Computed values

Q: What does r²SCAN+rVV10 give for MgSb2(BF4)2F6 (space group R3)?
A: The bulk modulus K is 29 GPa.

Q: What does r²SCAN+rVV10 give for MgZnSi2P4 (space group P2221)?
A: The bulk modulus K is 87 GPa.

Q: What does r2SCAN give for ordered Ga0.5Al0.5P (space group Pmc21)?
A: The bulk modulus K is 89 GPa.

Task: estimate the r2SCAN result for Tc5Si3 (space group P4/mmm).
Answer: bulk modulus K 277 GPa